Within B2GP-PLYP-D3(BJ)//ωB97X-D3(BJ), the gas-phase ion-pair formation e⁻ + MoCp2Br2 → MoCp2Br⁺ + Br⁻ + e⁻ (remark: not checked against measurements; a ground state's spin is unsure) is found to have a 0 K thermochemical limit for the reaction of 5.47 eV.
An O atom (of a hydroxyl; neighbours In at 2.21 Å (which has 6 O), In at 2.25 Å (5 O), In at 2.37 Å (6 O); H at 1.000 Å; 1.0 Å from the defect) at interstitial H (charge +1; as a hydroxyl; nearest metals Zn at 2.3 Å, In at 2.6 Å, In at 2.7 Å, In at 2.8 Å and In at 2.9 Å) in amorphous In-Ga-Zn oxide (In:Ga:Zn = 5:1:3) was studied in LAK with a full core hole on r2SCAN geometries (remark: such values missed their lab check; a learned potential made the glass), where its chemical shift of the O K absorption edge onset vs. the same atom with the defect absent equals 1.51 eV and its O K-edge NEXAFS centroid shift referenced to the same atom without the defect equals 1.20 eV.
Within r2SCAN-D4//ωB97X-D3(BJ), gaseous TiF(NH3)⁺ (triplet, cation of: amminefluorotitanium) (remark: the singlet is spin-contaminated, so the true gap is probably about twice this) is found to have an electronic energy difference (singlet minus triplet) of 0.16 eV.
Within optB88-vdW//r2SCAN+rVV10, the reaction C2H3O* + H2 → C2H4O + H* at a full inhibitor layer of acetic acid (bound by AcOH → C2H3O* + O* + ½ H2; 3.9 per nm²) on bare Mo(110) slab (surface cell area 1.54 nm²) (remark: r2SCAN+rVV10 missed its lab check on layers' densities and losses) is found to have a transition-state energy relative to the adsorbed state of 0.50 eV, an ETS − E(separated reactants) of 0.41 eV, a reaction energy with the products still adsorbed, referenced to the separated reactants of -0.32 eV, an energy of the separated products relative to the separated reactants of 0.93 eV, a net reaction energy with reactants and products at infinite separation and the surface annealed of 0.81 eV and a product desorption energy of 1.26 eV.
Reacted H2 (split into 2 × H (on W)) on W(110) (clean surface) (adsorbate coverage of 0.88 per nm²) was studied in r2SCAN on r2SCAN+rVV10 geometries (remark: other products may be lower), where its Φ (with adsorbate) equals 4.86 eV.
substitutional hydrogen on an oxygen site, H_O, in amorphous indium gallium zinc oxide (In:Ga:Zn = 10:1:1) was studied in HISS (remark: a learned potential made the glass; not checked against measurements; leaves out levels buried in the valence band; some of its traps are shallow in r2SCAN, and may ionise in a larger cell), where its standard deviation across sites of the occupied Kohn–Sham defect state energy, in the -1 charge state equals 0.38 eV.
Within ωB97M-V/SMD//B3LYP-D4 with no outer waters, [Sn(C2H3N3)(H2O)3]²⁺(aq) (distorted seesaw, singlet, ligand bound by 1 ring N, protonated at ring N; ligand, in any protonation state: 1,2,4-triazole) is found to have a WBI(Sn–N_ring) of 0.46, a Sn–Ow Wiberg bond index (min) of 0.26 and a max Wiberg BO for Sn–aqua bonds of 0.35.
Within PBE0-D3(BJ)/SMD//B3LYP-D4, the aqueous cleavage of the Ge-H bond of GeH(GeH3)2-H (a cluster model of germanium) by HO2⁻ (keeping its O-O bond) (1 M etchant, +3 explicit H2O, direct reaction, no adduct formed) (remark: this method missed its lab check; ωB97M-V's barriers for Ge and SiGe are far above those from measured etch rates) is found to have a maximum Gibbs energy rise from the reactants or any minimum to a later transition state at 25 °C of 118.5 kJ/mol and a common logarithm of the transition-state theory (TST) rate per bond per second in 1 molar etchant at 25 °C of -8.0.
Within RPBE, an N dangling bond (backed by three Ga) near the interface of Si3N4 on the polar faces of Al0.25Ga0.75N (0.9 Å into the Al0.25Ga0.75N from interface 2, the N face, (000-1), of Al0.25Ga0.75N against Si3N4, total charge 0, reaction: N• + H2 → N-H + H) (remark: one path at one site in one model; the released atom ends up bonded, not free; not checked against measurements) is found to have a final-state energy, EFS, with the bare neutral dangling bond and H2 in the gas phase as the energy zero of 0.17 eV and a reaction energy for infinitely separated reactants and products of 0.31 eV.
Interstitial nitrogen in elemental rhodium [Fm-3m, No. 225] (supercell, N_sites = 108) was studied in r2SCAN, where its partial charge on nitrogen from Bader analysis equals -0.88 e, its d_min(N-Rh) equals 2.01 Å, its CN(N) equals 6, its trace of the relaxation volume tensor equals 8.7 Å^3 and its mean diagonal elastic dipole component (P11 + P22 + P33)/3 equals 15.2 eV.
Within harmonic transition-state theory on optB88-vdW//rev-vdW-DF2, the surface reaction CH4* → CH3* + H* on the Si-terminated IrSi(011) surface (axes b < a < c) (remark: the same calculation in rev-vdW-DF2 missed its lab check on barriers) is found to have a log10 k_fwd (s⁻¹) at 200 °C of -1.5, a log10 k_fwd (s⁻¹) at 300 °C of 0.5, a log10 k_fwd (s⁻¹) at 400 °C of 2.0, a log₁₀(k_−1/s⁻¹), reverse step, per site with θ = 1 for each reacting adsorbate, T = 300 °C of -0.5 and a log10 of the reactive uptake coefficient per gas-surface collision at T = 300 °C of -10.4.
Within rev-vdW-DF2, the Si-terminated HfSi(210) slab with NH3 adsorbed (bulk axes b < c < a) is found to have an adsorption-induced change in zero-point energy of 0.1 eV, an adsorbate net charge from Bader charge analysis of 0.04 e, a change in work function due to adsorption of one adsorbate per 1.07 nm² of -0.80 eV and a harmonic ν_max of the adsorbate of 3452 cm-1.
Within HSE06 on r2SCAN geometries, an O atom (bonded to 3 Ga at 1.84 to 1.87 Å) in amorphous Ga2O3 (defect-free, quenched sample 3) (remark: such values missed their lab check; a learned potential made the glass) is found to have a ¹⁷O NMR quadrupolar coupling parameter C_Q of 6.01 MHz.
InAgLi2 [F-43m, No. 216] (relaxed using the r2SCAN functional) was studied in PBEsol + Boltzmann transport with a constant relaxation time (remark: the same calculation in r2SCAN missed its lab check on Hall coefficients for a constant mean free path), where its ordinary Hall coefficient R0 in the weak-field limit at 295 K (negative for electron-like carriers) equals 1.08 ×10⁻¹⁰ m³/C.
Within r2SCAN+rVV10, the RP-type layered perovskite Sr4Ti3O10 (stress-free, space group Cmce) (remark: not checked against measurements; its symmetry isn't settled) is found to have a mean strontium–ligand distance of 2.705 Å, a shortest bond distance involving strontium of 2.474 Å, an effective number of neighbours coordinating strontium of 10.3, a maximum strontium offset with respect to its site in the ideal structure of 0.02 Å, a mean titanium–ligand distance of 1.951 Å and a shortest bond distance involving titanium of 1.946 Å.
The reaction [C4H10O3P]* + Mo(CO)6 → [C4H10O3P]Mo(CO)5* + CO at a full inhibitor layer of butylphosphonic acid (bound by BuPO3H2 + OH* → PC4H10O3* + H2O; 3.4 per nm²), less one molecule per cell, on amorphous SiO2 surface with an OH density of 4.1 nm⁻² (1.45 nm² surface unit cell, gas-phase pressure of 10 Pa) was studied in transition-state theory on rev-vdW-DF2//r2SCAN+rVV10 (remark: not checked against measurements; an unconfirmed saddle; one patch of a glass that a learned potential made; the slab has a lower form; with estimated vibrations), where its Arrhenius activation energy of the surface reaction starting from the adsorbed state at 250 °C equals 1.27 eV, its common logarithm of the forward reaction rate coefficient (per second, from the adsorbed state) at 250 °C equals 0.1, its log10 of the reverse rate constant in s⁻¹ at 250 °C equals 7.1 and its log10 of the reaction probability per surface collision at 250 °C equals -10.0.